Simulation summary

Q: What does PBEsol ΔSCF on r²SCAN+rVV10 geometries give for a Cl atom (in AlCl2; bonded to Al; accepting an H bond from O) of reacted AlCl3 (split into AlCl2 (on O) and Cl (on Si)) on SiO2 (amorphous, dried, strained and exposed Si, free OH: 1.4/nm²) (adsorbed at a surface density of 0.69 × 10¹⁴ per cm²) (remark: its lab check passed, but had no case like this; one small patch, and a learned potential made the glass; the surface is metastable, as it has a lower form; other products may be lower)?
A: The Cl 2p3/2 binding energy (referenced to the vacuum level of the adsorbate-free surface, calibrated to one measured line) is 205.14 eV.

Task: estimate the r²SCAN ΔSCF on r²SCAN+rVV10 geometries result for a Cl atom (bonded to Ti, and to 2 Ru of the surface; one of 2 alike) of intact adsorbed TiCl4 on adsorbate-free Ru(0001) (adsorbed at a surface density of 0.99 × 10¹⁴ per cm²) (remark: its lab check passed, but had no case like this).
Answer: Cl 2p3/2 XPS peak position on a Fermi-referenced binding-energy scale calibrated with one measured line 198.93 eV

Task: estimate the HSE06 ΔSCF on r²SCAN+rVV10 geometries result for a Cl atom (bonded to Si of the surface) of reacted Cl2 (split into Cl (on Si) and Cl (with no bond to the surface)) on Si(100)-(2×1) slab with one NH2 at the same end of every dimer in a row and one H at the opposite end (adsorbed at a surface density of 0.85 × 10¹⁴ per cm²) (remark: other products may be lower).
Answer: Cl 2p3/2 binding energy (referenced to the vacuum level of the adsorbate-free surface, calibrated to one measured line) 203.37 eV

Q: What does PBEsol ΔSCF on r²SCAN+rVV10 geometries give for a Cl atom (bonded to Si, and to Mo of the surface; one of 4 alike) of intact adsorbed Si2Cl6 on adsorbate-free Mo(110) (adsorbed at a surface density of 0.89 × 10¹⁴ per cm²) (remark: its lab check passed, but had no case like this; at best metastable, as a reacted form is lower)?
A: The Cl 2p3/2 XPS peak position on a Fermi-referenced binding-energy scale calibrated with one measured line is 200.45 eV.

Task: estimate the PBEsol ΔSCF on r²SCAN+rVV10 geometries result for a Cl atom (bonded to Si; accepting an H bond from O) of intact adsorbed SiH2Cl2 on amorphous Al2O3 with 7.2 OH per nm² (coverage 0.90 per nm²) (remark: its lab check passed, but had no case like this; one small patch, and a learned potential made the glass; the surface is metastable, as it has a lower form; a bond of the surface opens).
Answer: Cl 2p3/2 binding energy (referenced to the vacuum level of the adsorbate-free surface, calibrated to one measured line) 204.80 eV

Task: estimate the PBEsol ΔSCF on r²SCAN+rVV10 geometries result for a Cl atom (in AlCl2; bonded to Al) of reacted AlCl3 (split into AlCl2 (on Al and F) and Cl (on Al)) on AlN(0001), with three F for every four top Al atoms (coverage 1.00 per nm²) (remark: its lab check passed, but had no case like this; the slab has an unscreened polarization field; the slab's own field lowers the top's lines by roughly 0.55 eV against the substrate's; other products may be lower).
Answer: Cl 2p3/2 binding energy (referenced to the vacuum level of the adsorbate-free surface, calibrated to one measured line) 205.63 eV

Task: estimate the RPBE ΔSCF on r²SCAN+rVV10 geometries result for a Cl atom (bonded to Si of the surface) of reacted MoCl5 (split into Cl4Mo (on Ni and Si) and Cl (on Si)) on bare Pnma-NiSi(010) (shortest cell edge along b) (adsorbed at a surface density of 0.89 × 10¹⁴ per cm²) (remark: its lab check passed, but had no case like this; the thin slab distorts; the surface is metastable, as it has a lower form; other products may be lower).
Answer: Cl 2p3/2 XPS peak position on a Fermi-referenced binding-energy scale calibrated with one measured line 198.46 eV

Task: estimate the PBEsol ΔSCF on r²SCAN+rVV10 geometries result for a Cl atom (in ClMoO2; bonded to Mo) of the adsorbed product of the step MoO2Cl2 → MoO2Cl* + Cl* on bare Cu(111) (coverage 1.14 per nm²) (remark: its lab check passed, but had no case like this; the product may have lower forms).
Answer: Cl 2p3/2 XPS peak position on a Fermi-referenced binding-energy scale calibrated with one measured line 198.53 eV

Task: estimate the PBEsol ΔSCF on r²SCAN+rVV10 geometries result for a Cl atom (bonded to Si) of intact adsorbed SiCl4 on hydroxyl-covered monoclinic HfO2(-111) with OH densities of 2.3 nm⁻² (terminal) and 2.3 nm⁻² (bridging) (adsorbed at a surface density of 0.76 × 10¹⁴ per cm²) (remark: its lab check passed, but had no case like this; at best metastable, as a reacted form is lower).
Answer: Cl 2p3/2 binding energy (referenced to the vacuum level of the adsorbate-free surface, calibrated to one measured line) 204.85 eV

Q: What does r²SCAN ΔSCF on r²SCAN+rVV10 geometries give for a Cl atom (bonded to Al and 2 Ru of the surface) of reacted AlMeCl2 (split into CH3AlCl (on Ru) and Cl (on Al and Ru)) on bare RuAl(110) (coverage 1.00 per nm²) (remark: its lab check passed, but had no case like this; other products may be lower)?
A: The Cl 2p3/2 XPS peak position on a Fermi-referenced binding-energy scale calibrated with one measured line is 198.86 eV.